Calculated properties

1. CeO₆U₂ in Immm: r²SCAN+U magnetisation μ0M 0.38 T, P(EF) 100 %
2. La3ScIn4 in P4/mmm: r2SCAN interband imaginary permittivity ε″ at 3 eV 9.9, interband imaginary permittivity ε″ at 5 eV 8.3
3. Ca2RhCu3Ga4 in P-4m2: r2SCAN ρλ along the worst axis 42.0 ×10⁻¹⁶ Ω m²
4. PdTaF6 in I4/mmm: r²SCAN shifted to the HSE06 gap long-wavelength index of refraction 1.46, optical permittivity ε_opt 2.15, refractive index at a wavelength of 589 nm 1.49, long-wavelength birefringence 0.005, Δn at 589 nm 0.001, Abbe number (νd) 26
5. LaPt₄Zn in P6̄m2: r2SCAN interband imaginary permittivity ε″ at 3 eV 17, interband imaginary permittivity ε″ at 5 eV 6.6
6. MgSbS2Cl in C2/m: r²SCAN+rVV10 dNN(Sb–S) 2.49 Å, dNN(Mg–Cl) 2.52 Å, dNN(Mg–S) 2.52 Å
7. Fe₂Mn₃ in R3̄m: r2SCAN average Bader charge of Mn 0.09 e, average Bader charge of Fe -0.13 e
8. BHf₂InTi in P4/mmm: r2SCAN interband imaginary permittivity ε″ at 3 eV 22, interband imaginary permittivity ε″ at 5 eV 8.2
9. Ba₄Fe₃O₁₀ in I4/mmm: HSE06 max abs(m) in Fe atomic spheres 3.79 Bohr magnetons
10. Ag2CuHgF6 in P21/c: r²SCAN+U ΔE_hull 27 meV per atom, crystal density 7.03 g/cc, formation energy with SOC -1.499 eV/atom
11. FePd₂ in Immm: r2SCAN CIELAB lightness 85, a* value -1, CIE b* 1, CIELAB chroma 1
12. Ca2CoTiO6 in P21/c: HSE06 calculated smallest valence-to-conduction band separation at the same k-point 2.44 eV